Calculated properties

r2SCAN predicts that the (010) surface of Sr3Ag2In3 in Cmcm has a surface energy σ of 0.5 J m⁻².